| Crystal | Space group | Method | Result |
|---|---|---|---|
| monoclinic indium gallium arsenide InGa$_2$As$_3$ | Cc, monoclinic | r2SCAN+rVV10 | mean Bader atomic volume of indium 22.6 Å3; mean Bader atomic volume of gallium 16.8 Å3; mean Bader atomic volume of arsenic 29.8 Å3 |
| orthorhombic SrGe$_6$N$_8$ | Imm2, orthorhombic | r2SCAN + SOC | valence-band spin splitting 0.00 meV; spin-splitting energy ΔE (CB) 0.00 meV |
| monoclinic Y-Pt-Zn compound Y$_2$PtZn | P2$_1$/m, monoclinic | r2SCAN | PDOS(E$_F$) of yttrium 4d orbitals per eV per atom of Y 1.00; PDOS(E$_F$) of platinum 5d orbitals per eV per atom of Pt 0.10; PDOS(E$_F$) of zinc 3d orbitals per eV per atom of Zn 0.009 |
| orthorhombic Ta-Mo compound TaMo$_3$ | Imma, orthorhombic | r2SCAN | ε″ (interband, 0.5 eV) 69; ε″ (interband, 0.75 eV) 51; ε″ (interband, 1 eV) 38; ε″ (interband, 1.25 eV) 39; ε″ (interband, 1.5 eV) 36; ε″ (interband, 2 eV) 27 |
| Ag3Zn7Al2 | P2/m | r2SCAN | mean Bader atomic volume of silver 19.1 Å3; mean Bader atomic volume of zinc 15.0 Å3; mean Bader atomic volume of aluminum 14.4 Å3 |
| monoclinic thallium indium iodide TlIn$_2$I$_3$ | P2$_1$/m, monoclinic | r2SCAN+rVV10 | energy above the hull (EAH) 3 meV atom⁻¹; atomization energy per atom 2.59 eV atom⁻¹; ρ 6.11 g/cc; energy of formation including the spin-orbit interaction -0.548 eV atom⁻¹ |
| Rb3AuF7 | P4/mbm | r2SCAN | occupation n_4p per Rb atom 6.0; normalized first moment of the occupied Rb 4p projected density of states about the VBM -8.45 eV; occupation n_5d per Au atom 8.3; normalized first moment of the occupied Au 5d projected density of states about the VBM -5.20 eV; occupation n_2p per F atom 5.6; normalized first moment of the occupied F 2p projected density of states about the VBM -3.18 eV |
| cubic La-Y-Ag-Al compound LaYAgAl | F$\bar{4}$3m, cubic | r2SCAN | average QTAIM charge of La 1.22 e; average QTAIM charge of Y 1.52 e; average QTAIM charge of Ag -1.21 e; average QTAIM charge of Al -1.54 e |